crystal	system	functional	remark	result
Si(111) with one H on each top Si atom	etch step (*Si)SiI3 + I(g) → *Si• + SiI4(g) (I• breaking the last Si-Si back bond; once the site has reacted with 2 HI), 1.15 nm² cell	RPBE//r2SCAN+rVV10	r2SCAN+rVV10 missed its lab check on barriers; its electronic state is in doubt; other bonds change too; semilocal DFT tends to lower or remove radicals' barriers; the path was followed in a higher electronic state	forward activation barrier starting from the adsorbed reactant 0.98 eV; E<sub>a</sub>,rev (from the adsorbed products) 3.01 eV
amorphous In-Zn oxide (In:Zn = 1:5)	O atom (bonded to 1 In and 3 Zn; 2.65 Å from the defect) at an O vacancy holding one H (charge -1; as H on metal; the missing O was bonded to 1 In and 3 Zn; nearest metals Zn at 1.6 Å, Zn at 1.9 Å, In at 2.1 Å, Zn at 2.5 Å and Zn at 3.1 Å)	LAK on r2SCAN geometries	such values missed their lab check; a learned potential made the glass; it may ionize in a larger cell; metals trap two of the electrons, and in HSE06 such forms are almost never as stable as charge +1	¹⁷O QCC (C_Q) -2.59 MHz
monoclinic ZrO<sub>2</sub>	Al-La pair (Al<sub>Zr</sub>–La<sub>Zr</sub>), charge -1, spin 1/2, about C1 symmetry, nucleus: Al with 6 O at 1.86 to 2.16 Å, part of the defect, 1.88 Å from the atom with the most spin	DD-PBE0 on HSE06 geometries	this charge is never the stable one	²⁷Al nuclear quadrupole coupling constant (NQCC) -3.85 MHz; integrated spin magnetization in the atom's Voronoi volume -0.004 electrons
substrate-free Hf<sub>0.5</sub>Zr<sub>0.5</sub>O<sub>2</sub> film 5 cation layers thick, cut parallel to the (-111) plane of the monoclinic P21/c crystal	Hf and Zr in alternate planes, at -3% biaxial strain, bare	r2SCAN+rVV10	not checked against measurements	in-plane surface stress normal to the 6.52 Å lattice vector (positive = tensile) 5.55 N/m; unsigned shear surface stress along the cell's 6.52 Å side 0.98 N/m
adsorbed Al atom on Rh(100)	-	rev-vdW-DF2	this method missed its lab check	ΔE<sub>f</sub> (reference: Al(s)) -1.77 eV
Ta_Zn-doped Zn<sub>2</sub>SnO<sub>4</sub> (P<sub>4122</sub>) at 12.5% site fraction, 3.1×10²¹ Ta/cm³	periodic array of neutral dopants, site beside 6 O, at the undoped r2SCAN lattice, site symmetry 1, no spin-orbit coupling	HSE06 on r2SCAN geometries	not checked against measurements; one dopant per cell can't show mixed charge states	host-band free-carrier count per dopant 0.00
Mn substituting for Al at the Σ3 (112)[1-10] symmetric tilt grain boundary in L12 Al3Sc	1.22 solute atoms per nm²	LDA + Landauer transport	the same calculation in r2SCAN missed its lab check on pure metals' clean boundaries; what a magnetic solute adds depends strongly on the functional; may not be converged	change in specific resistance relative to the clean grain boundary 0.080 fΩ m²; resistance–area product (RA) 1.81 fΩ m²; mean electron reflection probability 50.5 %; Landauer G/A 0.2787 ×10¹⁵ S/m²
indium on the hafnium site near the interface of a-HfO<sub>2</sub> on a-InGa<sub>3</sub>Zn<sub>2</sub>O<sub>8</sub>	1.8 Å into the amorphous HfO2 from interface 1, at a site bonded to 6 O	DFT (r2SCAN)	one site in one model; a metastable level in HSE06; the same calculation in HSE06 missed its lab check	Fermi level above the amorphous InGa<sub>3</sub>Zn<sub>2</sub>O<sub>8</sub> VBM at which charge states 0 and -1 have equal formation energy 0.56 eV
the third transition state in the aqueous cleavage of the Si-Si bond of SiH2F-SiH3 (a cluster model of silicon) by HF2⁻ with NH4⁺	3 further explicit waters, etchant at 1 mol/L, its parts already together, associative path; at this point: Si-O forms and 3 H transfers	B3LYP-D4/C-PCM	-	length of the Si–Si bond to the leaving group 4.079 Å; modulus of the imaginary frequency ω<sub>i</sub> 489 cm-1; r(Si–O, forming) 2.505 Å; entering group–reaction centre–leaving group angle 102 degrees
intermediate of the gas-phase ligand exchange Ni(EtCp)2 + Al(CH3)3 → Ni(EtCp)(CH3) + Al(EtCp)(CH3)2	triplet, with both the old and the new bonds	ωB97X-D3(BJ)	-	Al–C separation for the bond created by the reaction 2.18 Å; aluminum-carbon bond order from Mayer analysis for the bond that the reaction forms 0.72
beta-Si<sub>3</sub>N<sub>4</sub> (0001) (clean surface)	C atom (bonded to 2 H, C and Al; one of 2 alike) of intact adsorbed AlEt3, coverage 0.67 per nm²	r2SCAN on r2SCAN+rVV10 geometries	the surface is metastable, as it has a lower form; at best metastable, as a reacted form is lower	ground-state partial charge on C from Bader analysis -0.64 e; q<sub>Bader</sub>(C) with the core hole (hole charge included) -1.33 e; ΔN<sub>Bader</sub> of the adsorbate (core-hole state minus ground state, overestimates charge transfer) 0.17; initial-state C 1s CLS range over like atoms (max − min) 0.34 eV
layered hexagonal (held flat) AlN with Ti on 8.33% of the cation sites and C on 8.33% of the anion sites	stress-free, one quasi-random Al44Ti4C4N44 cell	DFT-LDA	not checked against measurements	energy relative to the wurtzite phase 126.2 meV per formula unit
hydroxylated bixbyite-phase In<sub>2</sub>O<sub>3</sub>(111) with 3.4 × 10¹⁴ bridging OH per cm²	band of the Hf-O stretch of O bonded to Hf and three In (mixed with the symmetric In-O stretch of O bonded to Hf and three In; one mode per cell) at the reacting site after the step O-H* + HfCl4 → O-HfCl3* + HCl, 1.8 nm² cell	rev-vdW-DF2	not checked against measurements; noisy force constants; the product may have lower forms	IR intensity per cell with the field normal to the surface 110 km/mol
SiH<sub>3</sub>CH<sub>3</sub>(a) → SiH<sub>2</sub>CH<sub>3</sub>(a) + H(a) on Si-terminated NbSi<sub>2</sub>(10-12) predosed to a coverage of 9.1 Cl atoms/nm²	1.53 nm² cell	rev-vdW-DF2	this method missed its lab check on clean surfaces' barriers; the layer has a lower arrangement that the search missed; the surface itself rearranges; the layer rearranges into a higher form than its reference, and a lower one may exist; the search may have missed a lower arrangement of the layer; may include a further rebuilding of the surface; the barrier may be far too high, as the top wasn't joined to the reactant; getting through the layer probably has a higher barrier; no saddle, as the path falls straight to the products	E<sub>max</sub> of the proposed path vs. gas-phase reactant 0.07 eV
gas-phase ion-pair formation e⁻ + NbCl5(OMe2) → NbCl4(OMe2)⁺ + Cl⁻ + e⁻	-	PBE0-D3(BJ)//ωB97X-D3(BJ)	not checked against measurements	thermochemical threshold at 0 K 6.61 eV
amorphous InGaO_x (In/Ga = 1/5)	In atom (bonded to 5 O and 1 H; to 5 O without the defect; 2.33 Å from the defect) at an O vacancy holding two H (charge 0; as two H on metals; the missing O was bonded to 1 In and 2 Ga; nearest metals Ga at 2.0 Å, In at 2.0 Å, Ga at 2.4 Å, Ga at 3.0 Å and Ga at 3.2 Å)	HSE06 on r2SCAN geometries	such values missed their lab check, which had only other elements; a learned potential made the glass	QCC C_Q for In-115 -280 MHz